Calculated properties

InAlP2 in P-4m2, Rh on Al's site / r²SCAN (remark: this charge state isn't settled) / QTAIM charge of the Rh atom with the defect in the 0 charge state: 0.03 e / QTAIM charge of the Rh atom with the defect in the -1 charge state: 0.01 e / QTAIM charge of the Rh atom with the defect in the -2 charge state: -0.05 e